Computed values

rhombohedral Zr2FeCo3 (No. 166), sodium on the zirconium site (NaZr), 12.5% Na doping
functional: vdW-DF-cx
density of states within about 0.4 eV of the Fermi level: 1.153 states/eV per atom
spin polarisation near the Fermi level: -23.65 %
net spin moment of the cell: 13.16 μB
largest spin moment on one atom: 1.985 μB

tetragonal MnZn3 (No. 123)
functional: PBE
density of states within about 0.4 eV of the Fermi level: 0.450 states/eV per atom
largest spin moment on one atom: 2.925 μB
experimental value: MnZn3 (α): ordered moment = 2.5 μB (for Mn, neutron diffraction)

C14 Mg2Y (P63/mmc)
functional: PBEsol
density of states within about 0.4 eV of the Fermi level: 1.103 states/eV per atom

tetragonal MoGeSi (No. 107), neutral germanium antisite on the molybdenum site (GeMo), cell size N_atoms = 27
functional: PBEsol
density of states within about 0.4 eV of the Fermi level: 0.274 states/eV per atom

cubic SmAgCu4 (No. 216)
functional: optB88-vdW+U
remark: not the ground state; doubtful
density of states within about 0.4 eV of the Fermi level: 1.026 states/eV per atom
spin polarisation near the Fermi level: 55.43 %

orthorhombic Mg2Cd (No. 63), zinc on the magnesium site (ZnMg) (next to 6 Cd and 6 Mg), sublattice concentration 1/24
functional: r²SCAN
remark: doubtful
density of states within about 0.4 eV of the Fermi level: 0.278 states/eV per atom

trigonal Pt4SSe6Te (No. 156), arsenic on the selenium site (AsSe) (site 3 of 6), sublattice concentration 1/24
functional: PBE+D3(BJ)
density of states within about 0.4 eV of the Fermi level: 0.275 states/eV per atom

tetragonal CuZr2Sb3 (No. 115)
functional: LDA
density of states within about 0.4 eV of the Fermi level: 0.574 states/eV per atom

orthorhombic ordered PdGe0.5Si0.5 (No. 26), nickel on the silicon site (NiSi), sublattice concentration 1/8
functional: r²SCAN
density of states within about 0.4 eV of the Fermi level: 0.311 states/eV per atom

1T-PtTe2
functional: LDA (VWN)
density of states within about 0.4 eV of the Fermi level: 0.392 states/eV per atom

rhombohedral TaVC2 (No. 166)
functional: optB86b-vdW
density of states within about 0.4 eV of the Fermi level: 0.423 states/eV per atom

monoclinic NbWS3Se (No. 12)
functional: vdW-DF2
remark: doubtful
density of states within about 0.4 eV of the Fermi level: 0.475 states/eV per atom